With GGA-PBEsol, we obtain for a (111) film of TiAl3 (about 11 Å thick) a N(E) within ~0.2 eV of E<sub>F</sub> of 0.386 states/eV per atom. Calculations on a (0001) film of TaAlSi (about 11 Å thick, with In for the outermost Al) with HSE yield a N(E) within ~0.2 eV of E<sub>F</sub> of 0.241 states/eV per atom. Calculations on the (010) surface of AuAg4Al [Cmmm] (12.5 Å film) with MS0 yield a N(E) within ~0.2 eV of E<sub>F</sub> of 0.301 states/eV per atom. Calculations on a (10-10)-oriented slab of Ga<sub>6</sub>YCa<sub>2</sub> (about 13 Å thick ({11-20} on the underlying hexagonal axes)) with r²SCAN yield a N(E) within ~0.2 eV of E<sub>F</sub> of 0.468 states/eV per atom. With LDA, we obtain for the (010) surface of Ge5Si3C2 [Imm2] (5.4 Å film) a N(E) within ~0.2 eV of E<sub>F</sub> of 0.266 states/eV per atom. Calculations on a (100)-oriented slab of NiRuMo<sub>2</sub> (about 8 Å thick ({110} on the underlying tetragonal axes), with Cu for the outermost Ni) with BEEF-vdW yield a N(E) within ~0.2 eV of E<sub>F</sub> of 0.970 states/eV per atom. Calculations on the (100) facet of tetragonal Rh<sub>2</sub>LaP<sub>2</sub> [I4/mmm] (6.2 Å film) with r2SCAN+SOC yield a N(E) within ~0.2 eV of E<sub>F</sub> of 0.738 states/eV per atom. With r²SCAN, we obtain for the (010) surface of Co4PdNi3 [C2/m] (5.0 Å film) a N(E) within ~0.2 eV of E<sub>F</sub> of 0.825 states/eV per atom, a DOS spin polarization near E<sub>F</sub> of -62.99 % and a maximum local spin moment of 2.152 Bohr magnetons. With MS-B86bl, we obtain for the (11-20) facet of hexagonal ordered InP<sub>0.5</sub>As<sub>0.5</sub> [P-6m2] (9.7 Å film) (remark: doubtful) a N(E) within ~0.2 eV of E<sub>F</sub> of 0.368 states/eV per atom. With vdW-DF-C09, we obtain for the (110) facet of tetragonal Cu<sub>2</sub>Ag [I4/mmm] (3.8 Å film) a N(E) within ~0.2 eV of E<sub>F</sub> of 0.360 states/eV per atom. With GGA-PBEsol, we obtain for tetragonal Cr<sub>8</sub>Mo [I4/mmm] a N(E) within ~0.2 eV of E<sub>F</sub> of 0.691 states/eV per atom, a shear modulus (VRH average) of 127.7 GPa, a Young's modulus (Voigt–Reuss–Hill average) of 332.3 GPa, an elastic constant C<sub>11</sub> of 513.1 GPa, an elastic constant C<sub>12</sub> of 162.0 GPa and an elastic constant C<sub>13</sub> of 160.6 GPa. With vdW-DF3-opt2, we obtain for the (010) facet of orthorhombic NiScP [Pnma] (3.7 Å film) a N(E) within ~0.2 eV of E<sub>F</sub> of 0.701 states/eV per atom.